At the GGA-PBEsol level, the band of the symmetric C-H stretch of CH3 bonded to C (3 modes per cell) at the reacting site after the step N-H* + Hf(NEtMe)4 → N-Hf(NEtMe)3* + HNEtMe on AlN(101̄0) with 1 ML NH₂ atop surface Al and 1 ML H atop surface N (one per site) (cell area 0.9 nm²) (remark: the product may have lower forms) shows an average interatomic distance in the bonds that stretch of 1.104 Å. At the RPBE ΔSCF on r2SCAN+rVV10 geometries level, a C atom (in C8H8O2Ru; bonded to O and Ru, and to 3 Mo of the surface) of reacted tricarbonyl(1,3-cyclohexadiene)ruthenium (split into C8H8O2Ru (on Mo and O) and CO (on Mo)) on Mo(110) slab with a p(2×1) array of O adatoms in threefold-coordinated hollows (½ monolayer) (surface coverage 0.89 nm⁻²) (remark: its lab check passed, but had no case like this; other products may be lower) shows a C 1s binding energy (referenced to the Fermi level, calibrated to one measured line) of 285.25 eV. At the ωB97M-V/SMD//B3LYP-D4 level, the breaking of the Ge-Si bond in a cluster model of SiGe, Ge(SiH₃)₂(OH)-SiH₃, on reaction with HF in the aqueous phase (extra explicit H2O: 3, etchant: 1 mol/L, pathway: direct, no adduct) (remark: this method missed its lab check; ωB97M-V's barriers for Ge and SiGe are far above those from measured etch rates) shows a ΔG‡(25 °C, largest rise from reactants or any earlier minimum) of 157.8 kJ/mol, a lg(k/s⁻¹) per bond from Eyring theory at 25 °C and c(etchant) = 1 mol/L of -14.8 and a log10 of the dilute-limit bimolecular TST rate constant per bond in M⁻¹ s⁻¹ at 25 °C of -14.8. At the r2SCAN+rVV10 level, EtSH adsorbed on a free monolayer of WS2 (molecular adsorbate, areal density 0.72 nm⁻²) shows a shortest adsorbate-surface H(ads)···S(surf) contact (non-bonded) of 2.88 Å. According to r²SCAN, a Zn atom (bonded to 4 O; 3.97 Å from the defect) at an O vacancy (charge 0; the missing O was bonded to 1 In, 1 Ga and 2 Zn; nearest metals Ga at 1.6 Å, Zn at 1.7 Å, In at 2.4 Å, Zn at 2.6 Å and Zn at 3.3 Å) in amorphous indium gallium zinc oxide with an atomic ratio of In:Ga:Zn = 1:1:4 (remark: such values missed their lab check; a learned potential made the glass) has a nuclear quadrupole coupling constant C_Q of ⁶⁷Zn of -14.9 MHz and an asymmetry parameter of the nuclear quadrupole interaction of 0.74. According to PBE0-D3(BJ) on r2SCAN+rVV10 geometries, the reaction Si-O + NH3 → Si-NH2 + H-O of one molecule with one Si-O bond in fluorine-doped silicate glass (SiOF) with 7 at% F (Si₃₆F₈O₆₈ supercell) (at a typical Si–O–Si linkage of 142°, breaking bond 1.62 Å, target Si bonded to 4 O, leaving O to 2 Si) (remark: barely checked against measurements; the glass is a bond-switching model; probably about 0.2 eV too low, to judge by coupled cluster on molecules) has a barrier height ΔE‡ relative to the infinitely separated molecule and glass of 1.55 eV. At the r2SCAN on r2SCAN+rVV10 geometries level, Y on the Hf sublattice at the 180° domain boundary on (100) in polar orthorhombic Hf₀.₅Zr₀.₅O₂ (Pca2_1, No. 29) (with the tetragonal pattern reversed and the polar layers in register, cations ordered in planes that alternate along c, charge -1, defect at (0, 0, 0) of the non-polar parent's cell, one defect per 51 Å² of wall, wall moving with oxygen crossing the cation plane) (remark: not checked against measurements; uncorrected for its images' field, which can attract the wall) shows an energy barrier for the domain wall to step through the defect in the easier direction of 0.020 eV, a barrier to the wall stepping through the defect in the less favorable direction of 0.180 eV, an overall migration barrier of the domain wall past the defect in the easier direction of 0.251 eV and an overall energy barrier for the domain wall to pass the defect, harder direction of 0.252 eV. According to ωB97M-V//r2SCAN+rVV10, HfBr₄ bound to hydroxylated α-Al₂O₃(0001), areal density of bridging OH 15.3/nm² (molecular adsorbate, areal density 0.73 nm⁻²) (remark: not checked against measurements) has an E_ads (negative for stable adsorption) of -2.97 eV. At the ωB97M-V//ωB97X-D3(BJ) level, the CoF⁺ + NH₂⁻ channel in the electron-impact ion-pair dissociation of gas-phase CoF(NH₂) (remark: not checked against measurements) shows a thermodynamic threshold (T = 0 K) of 11.48 eV. At the r²SCAN level, interstitial P (Pᵢ) diffusion in baddeleyite-type hafnia (path: the lowest for long-range travel within one plane, charge -1) (remark: a rival form or path lies close; not checked against measurements) shows an activation energy for migration under hydrostatic strain, volume change +1.5% of 1.327 eV, a diffusion barrier at -2% equibiaxial strain in the (001) plane of 1.741 eV, a diffusion barrier at +2% equibiaxial strain in the (001) plane of 1.261 eV, an activation energy for migration with uniaxial stress along [100] giving -1% strain of 1.737 eV and an activation energy for migration with uniaxial stress along [100] giving +1% strain of 1.434 eV. At the rev-vdW-DF2 level, Pt(MeCp)Me3 adsorbed on bare Ru(0001) (coverage 0.99 per nm², intact) (remark: partly dissociated, with a bond stretched by over 18%; at best metastable, as a reacted form is lower in r2SCAN+rVV10) shows a shortest C(adsorbate)-Ru(surface) bond length of 2.20 Å. According to PBE0-D3(BJ)//ωB97X-D3(BJ), ion-pair production in the gas phase (e + MnCl(CO)₄ → Mn(CO)₄⁺ + Cl⁻ + e) (remark: not checked against measurements; a ground state's spin is unsure) has a thermodynamic threshold (T = 0 K) of 7.25 eV. At the HSE level, the point defect Mn_Ga in gallium nitride (neutral defect with 4 unpaired electrons) (remark: from a small supercell, whose images affect the defect strongly) shows an interatomic separation r(Mn-N) for the 2 N atoms closest to Mn of 1.97 Å, a radial force constant k_r between Mn and each of its 2 nearest N neighbours of 5.5 eV/Å², an interatomic distance r(Mn–N) to the 3rd closest N atom of 1.97 Å, a spring constant for stretching between manganese and the 3rd closest nitrogen atom of 4.8 eV/Å², a distance between Mn and its 4th closest N neighbour of 1.99 Å and a bond-stretching force constant k between Mn and its 4th closest N atom of 4.0 eV/Å². According to r2SCAN with a full core hole, an O atom (neighbours Ga at 1.80 Å (which has 4 O), Zn at 1.93 Å (4 O), In at 2.21 Å (6 O)) in amorphous InGaZnO₄ cooled from the melt at 3 K/ps (quenched structure 2 without defects, reorganized into a lower-energy form, spectrum broadened by 1 eV, energy scale aligned using the measured ZnO peak) (remark: not checked against measurements; a learned potential made the glass) has a X-ray absorption cross-section σ at O K-edge peak 1 of 3 of 1.08 Mb, an O K-edge absorption cross section at the 2nd of 3 peaks of 0.75 Mb and a maximum cross-section of the 3rd of 3 peaks in the O K-edge absorption spectrum of 0.46 Mb. According to PBE0-D3(BJ)//ωB97X-D3(BJ), the insertion reaction Ti(CH₃)Cl₃ + SiH₂ → Ti(SiH₂Cl)(CH₃)Cl₂ in the gas phase (remark: the same calculation in ωB97M-V missed its lab check on activation energies) has a TS enthalpy at 298 K relative to separated reactants (singlet pathway, step 2 of 2) of -145.5 kJ/mol. At the RPBE//rev-vdW-DF2 level, the CN adlayer on the Si-terminated CoSi₂(111) surface (surface cell area 1.12 nm²) (remark: not checked against measurements; at best metastable in rev-vdW-DF2) shows a mean energy of formation per adspecies at a surface density of 9.9 nm⁻², relative to CH₄(g), NH₃(g) and H₂(g) of 3.30 eV. According to r²SCAN, the point defect Clᵢ in B-tantala (space group C2/c) (remark: this charge state isn't settled) has a Bader charge of the Cl atom in charge state +5 of 1.87 e and a Bader charge of the Cl atom in charge state +3 of 1.01 e. According to PBE0-D3(BJ), gaseous Ti(NMe2) has a molecular dipole moment of 0.29 D, an energy of the highest occupied molecular orbital of -4.44 eV, a calculated HOMO–LUMO gap of 3.04 eV, a zero-point correction of 211.3 kJ/mol, a molar entropy under standard conditions of pressure, 298 K of 324 J/(mol K) and a harmonic IR peak position of the most intense band of 2961 cm^-1. According to r²SCAN, the point defect V_Al in niobium trialuminide (space group I4/mmm) (Al 4d site, D0_22 structure) has a point-defect relaxation volume from a 256-site supercell calculation of -2.2 Å^3 and a d_min(vacancy–Al) of 2.55 Å. According to ωB97M(2)//PBE0-D3(BJ), the gas-phase reaction W(NMe2)6 + NH3 → W(NH2)(NMe2)5 + HNMe2 (remark: not checked against measurements) has an enthalpy change of the reaction at 298 K of 24.7 kJ/mol. At the DLPNO-CCSD(T)/CBS//B3LYP-D4 plus ωB97M-V/SMD solvation level, the silicon nitride wet-etch step in which H2O cleaves the Si-N bond of the model cluster Si(OH)₃-N(SiH₃)₂ in aqueous solution (associative reaction in pure water with 3 more waters included explicitly) (remark: this method missed its lab check; in ωB97M-V/SMD it lies below a neighboring minimum, so is no barrier from that side) shows a ΔG_TS1 vs. isolated reactants (Si–O bond making plus 2 H transfers, T = 25 °C) of 107.3 kJ/mol. At the a mean-field microkinetic model on optB88-vdW//rev-vdW-DF2 (worse than guessing on published processes) level, the three-pulse thermal ALD process for Al₃Ti with Ti(CH₃)Cl₃ first, Al(CH₃)₃ second and H₂ third on Al-terminated Al₃Ti(110) (doses: 10 Pa for 2 s then 100 Pa for 10 s then 100 Pa for 10 s, with 5 s purges) (remark: this model missed its lab check; the model has no sink for the precursor's carbon, so any that stays limits growth; saturation is unsure, as dense layers rebuild the surface; no growth of Al3Ti, with solid TiC favoured; that may be false, as this functional puts deposition too far uphill) shows a net growth per cycle (GPC) of Al at 100 °C of 0.00 atoms/nm², a net growth per cycle (GPC) of Ti at 100 °C of 0.00 atoms/nm², a net growth per cycle (GPC) of Al at 200 °C of 0.00 atoms/nm² and a net growth per cycle (GPC) of Ti at 200 °C of 0.014 atoms/nm². At the harmonic transition-state theory on rev-vdW-DF2 level, AlH₂I(ads) → AlH₂(ads) + I(ads) on the Cu(111) surface (remark: this method missed its lab check on barriers) shows a log10(k_1/s⁻¹), forward step, T = 200 °C of 12.1, a log10(k_1/s⁻¹), forward step, T = 300 °C of 12.2, a log10(k_1/s⁻¹), forward step, T = 400 °C of 12.2, a 300 °C reverse rate constant per site at unit coverages, log10(k/s⁻¹) of 12.3 and a log10 of the reactive uptake coefficient per gas-surface collision at T = 300 °C of 0.0. According to PBEsol on r2SCAN geometries, vanadium on a gold site at a coherent twin boundary (CTB) on (111) in gold (space group Fm3̄m) (remark: not checked against measurements) has an E_seg at the site nearest the fault plane, negative for binding of 0.064 eV and an E_seg at the most stable site near the fault, negative for binding of 0.028 eV.